Crystal  System  Functional  Remark  ⁶⁷Zn C_Q [MHz]
amorphous InGaZnO4 (cooled at 270 K/ps)  Zn atom (bonded to 4 O; 3.17 Å from the defect) at an O vacancy (charge 0; the missing O was bonded to 2 In and 2 Zn; nearest metals Zn at 1.7 Å, In at 1.9 Å, In at 2.1 Å, Zn at 2.6 Å and Zn at 3.2 Å)  HSE06 on r2SCAN geometries  such values missed their lab check; a learned potential made the glass  32.8